First-principles data

DFT-r2SCAN predicts that Mn5Sb2O12 (space group R-3) has a density ρ of 5.67 g/cm3, a formation energy ΔEcp relative to the most competing phases of 50 meV per atom and an energy of cohesion of 4.76 eV/atom.
DFT-r2SCAN predicts that copper(I) perrhenate (space group F-43m, #216) (no spin) has an E_f of -1.40 eV/atom.
r2SCAN+rVV10 gives NaAcSe2 (space group P-3m1, #164) an E_f of -1.92 eV/atom.
DFT-r2SCAN gives Al2ReO3(CN)3 (space group R3) an E_f of -0.79 eV/atom.